Calculated properties

We ran LAK on Mo2N (space group R-3m) and found that its average DOS within approximately ±0.2 eV of the Fermi level is 0.526 states/eV per atom and its average electron speed at the Fermi level is 3.970 10⁵ m/s. We ran rev-vdW-DF2 on Pt4Pd (space group R-3m, No. 166) ((0001) plane strained biaxially by +0.8%) and found that its average DOS within approximately ±0.2 eV of the Fermi level is 1.888 states/eV per atom. When Hf2ZrSe3Te3 (space group Cm) (+1% uniaxial strain along [010]) is calculated with vdW-DF2, the average DOS within approximately ±0.2 eV of the Fermi level is 0.164 states/eV per atom. When IrO2 (space group P42/mnm, No. 136) (-3% [110] uniaxial strain) is calculated with WC, the average DOS within approximately ±0.2 eV of the Fermi level is 0.466 states/eV per atom. When Co3NiCu (space group R3m, No. 160) ([0001] axis strained by +1.6%, remaining dimensions unchanged) is calculated with PBEsol, the average DOS within approximately ±0.2 eV of the Fermi level is 0.910 states/eV per atom, the spin polarization ratio near the Fermi energy is -65.30 %, the largest atomic spin magnetic moment is 1.717 Bohr magnetons and the strain energy Es is 2.507 meV/atom. We ran LDA on LaNiSi (space group I41md, No. 109) and found that its average DOS within approximately ±0.2 eV of the Fermi level is 0.748 states/eV per atom. When ε-FeSi-type NiSi is calculated with WC, the average DOS within approximately ±0.2 eV of the Fermi level is 0.328 states/eV per atom. We ran PBEsol on GaAlNSb (space group P3m1, No. 156) and found that its average DOS within approximately ±0.2 eV of the Fermi level is 0.231 states/eV per atom and its average electron speed at the Fermi level is 8.938 10⁵ m/s. When CoNi3Si4 (space group R3, No. 146) ((0001) plane strained biaxially by -1%) is calculated with r2SCAN, the average DOS within approximately ±0.2 eV of the Fermi level is 0.254 states/eV per atom. When NbWS2Te2 (space group P-6m2, No. 187) (under +3.6% shear between [11-20] and [1-100]) is calculated with LDA, the average DOS within approximately ±0.2 eV of the Fermi level is 0.621 states/eV per atom. When Ti3Fe5 (space group Im-3m, No. 229) is calculated with BLYP, the average DOS within approximately ±0.2 eV of the Fermi level is 0.633 states/eV per atom, the spin polarization ratio near the Fermi energy is 43.36 % and the largest atomic spin magnetic moment is 2.379 Bohr magnetons. We ran PBE on CsTlBr3 (space group Pm-3m) (+1.5% uniaxial strain along [110]) and found that its average DOS within approximately ±0.2 eV of the Fermi level is 0.244 states/eV per atom, its strain energy Es is 0.401 meV/atom and its stress along the uniaxial loading direction (positive for tension) is 0.235 GPa.